First-principles data

amorphous Al2O3 with 7.2 OH/nm², MoO2Cl2 adsorbed on a full inhibitor layer of (dimethylamino)trimethylsilane (bound by SiMe3(NMe2) + H* → SiC3H9* + C2H7N; 2.7 per nm²), less one molecule per cell,, 1.11 nm² periodic slab model by ωB97M-V//r2SCAN+rVV10 (remark: not checked against measurements; one patch of a glass that a learned potential made; the slab has a lower form) -> adsorption energy of the intact molecule, negative when bound -1.43 eV
180° DW on (11-20) in wurtzite-type Al0.583In0.417N, armchair 180° wall, one random site decoration, 240 sites by r2SCAN+rVV10 (remark: not checked against measurements) -> areal energy density of the domain wall 278 mJ/m², average barrier to domain-wall displacement by one step with the wall constrained to stay planar 313 mJ/m²
w-Al0.67Sc0.33N:Y with Y at 8.33% of cation sites, (0001) film, -3% biaxial strain, one Al28Sc16Y4N48 SQS by r2SCAN (remark: not checked against measurements) -> longitudinal wave velocity along the c axis at constant electric displacement 8.80 km s⁻¹
YCo2B2 [I4/mmm], r2SCAN structure by PBEsol + Boltzmann transport with a constant relaxation time (remark: the same calculation in r2SCAN missed its lab check on Hall coefficients for a constant mean free path) -> ordinary R_H (B ∥ a, B → 0, 295 K) 1.95 ×10⁻¹⁰ m³/C, low-field ordinary Hall coefficient R_H at 295 K for B ∥ c 2.85 ×10⁻¹⁰ m³/C, 295 K ordinary Hall coeff. (low field, avg. over directions, − for electrons, + for holes) 2.25 ×10⁻¹⁰ m³/C